Computed values

Task: estimate the PBEsol ΔSCF on r2SCAN+rVV10 geometries result for an O atom (bonded to C; O-C 1.17 Å) of intact adsorbed CoCp(CO)2 on Ir(111) with a quarter monolayer of O adsorbed at fcc hollows in a (2×2) pattern (adsorbed at an areal density of 0.98/nm²) (remark: not checked against measurements; partly dissociated, with a bond stretched by over 18%; at best metastable, as a reacted form is lower; a bond of the surface opens).
Answer: core-level O 1s binding-energy shift (relative to O bonded to C in gaseous CoCp(CO)2, after adding the adsorbate-free surface's work function) -2.22 eV

Task: estimate the r2SCAN ΔSCF on r2SCAN+rVV10 geometries result for an O atom (in C5H7O2; bonded to C, and to Al of the surface; accepting an H bond from O; one of 2 alike) of reacted acetylacetone (enol) (split into C5H7O2 (on Al) and H (on O)) on bare α-Al2O3(0001) (coverage 0.73 per nm²) (remark: not checked against measurements; other products may be lower).
Answer: O 1s binding energy shift relative to O bonded to C in gas-phase acetylacetone 0.21 eV, initial-state part of the O 1s shift (relative to O bonded to C in gaseous Hacac) 1.15 eV and final-state (screening) part of the O 1s shift (relative to O bonded to C in gaseous Hacac) -0.94 eV